DFT results

Q: What does r2SCAN+rVV10 give for Fm-3m Al(110) on I4/m Nb5Se4(100)?
A: The work of separation (WoS) is 0.947 J/m^2, the d_min (film–substrate) is 2.65 Å and the work function of Al minus that of Nb5Se4 is 0.198 eV.

Task: estimate the r2SCAN+rVV10 with HSE06 band edges result for P4/mmm BaNb7O9(001) on P63/mmc SrAgP(10-10) (remark: this method failed a lab check: a barrier's change between two metals on one substrate).
Answer: n-type Schottky barrier height 0.159 eV and p-type Schottky barrier height 0.784 eV

Q: What does r2SCAN+rVV10 with HSE06 band edges give for cubic lanthanum monotelluride (100)/matlockite-type lead fluorobromide (001) (remark: this method failed a lab check: a barrier's change between two metals on one substrate)?
A: The n-type Schottky barrier height is -0.424 eV and the p-type Schottky barrier height is 3.68 eV.

Task: estimate the r²SCAN result for tetragonal MgWRh2 [P4/mmm].
Answer: volume per atom 14.8 Å3/atom